According to r2SCAN+rVV10 shifted to the HSE06 gap, Ca2HgCl6 (C2/m) has a n (λ = 589 nm, E at 29° to a) of 1.80, a refractive index at 589 nm at 39° to the c axis of 1.84 and a n_b(589 nm) of 1.85.

At the r2SCAN shifted to the HSE06 gap level, Ag7Nb(SO4)6 (R-3) shows a n_o(589 nm) of 1.86 and a refractive index for 589 nm light polarised parallel to the c-axis of 1.87.

At the r2SCAN shifted to the HSE06 gap level, Li7PuO6 (R3) shows a n_o(589 nm) of 1.84 and a refractive index for 589 nm light polarised parallel to the c-axis of 1.91.

At the r2SCAN+rVV10 shifted to the HSE06 gap level, C12H10Cl2CuN2O5 (P-1) shows a n (λ = 589 nm, E at 36° to a) of 1.57, a refractive index at 589 nm at 52° to the c axis of 2.00 and a refractive index at 589 nm for light polarized at 18° to b of 2.08.

According to r2SCAN+rVV10 shifted to the HSE06 gap, Cs3Ca2NpS6 (C2/m) has a refractive index at 589 nm for light polarized nearly perpendicular to the ab plane of 2.29, a refractive index at 589 nm for light polarized at 36° to b of 2.36 and a n (λ = 589 nm, E at 35° to a) of 2.44.

At the r2SCAN+U+rVV10 shifted to the HSE06 gap level, MnNBr3 (C2/m) shows a n_b(589 nm) of 1.57, a n (λ = 589 nm, E at 43° to a) of 1.75 and a refractive index at 589 nm at 44° to the c axis of 2.44.

At the r2SCAN shifted to the HSE06 gap level, YMo2SbO9 (C2/c) shows a refractive index at 589 nm at 59° to the c axis of 2.08, a n_b(589 nm) of 2.09 and a n (λ = 589 nm, E at 26° to a) of 2.12.

At the r2SCAN shifted to the HSE06 gap level, Cs2LiAgF6 (P-3m1) shows a n_o(589 nm) of 1.65 and a refractive index for 589 nm light polarised parallel to the c-axis of 1.75.

At the r2SCAN+U shifted to the HSE06 gap level, CrHPO3·2H2O (P212121) shows a refractive index along the a axis at 589 nm of 1.59, a n_b(589 nm) of 1.58 and a refractive index for 589 nm light polarised parallel to the c-axis of 1.58.

According to r2SCAN shifted to the HSE06 gap, Rb2Pa(IO3)6 (R-3) has a n_o(589 nm) of 1.90 and a refractive index for 589 nm light polarised parallel to the c-axis of 1.98.

At the r2SCAN shifted to the HSE06 gap level, K3ScNp2O9 (P-3m1) shows a n_o(589 nm) of 2.18 and a refractive index for 589 nm light polarised parallel to the c-axis of 2.20.

At the r2SCAN shifted to the HSE06 gap level, CaB2S4 (P21/c) shows a refractive index at 589 nm at 52° to the c axis of 2.29, a n (λ = 589 nm, E at 32° to a) of 2.34 and a n_b(589 nm) of 2.37.